Simulation summary

Q: What does PET-MAD-S 1.6 (machine-learned potential) give for monoclinic Ge2SiN4 (space group Cc) ((100) in-plane biaxial strain of +1.5%)?
A: The energy difference ΔE with respect to the unstrained lattice is 6.559 meV atom⁻¹ and the mean in-plane stress σ∥ (positive = tensile) is 6.544 GPa.

Q: What does PET-OMAD-S+D3(BJ) (machine-learned potential) give for orthorhombic ordered W0.5Mo0.5Se2 (space group Pmmn) (uniaxially strained by -3% along [001])?
A: The energy difference ΔE with respect to the unstrained lattice is 10.37 meV atom⁻¹ and the applied uniaxial stress (σ > 0 for tension) is -5.961 GPa.

Task: estimate the DFT (PBEsol) result for trigonal Mg2ZnO3 (space group P-3m1) (uniaxially strained by -3% along [0001]).
Answer: energy difference ΔE with respect to the unstrained lattice 8.041 meV atom⁻¹ and applied uniaxial stress (σ > 0 for tension) -8.706 GPa

Task: estimate the MACE-MPA-0 (machine-learned potential) result for a nanosheet of TaMoS2Se2 (biaxially strained in plane by +0.5%).
Answer: energy difference ΔE with respect to the unstrained lattice 0.572 meV atom⁻¹ and mean in-plane 2D stress (positive = tensile) 0.555 N/m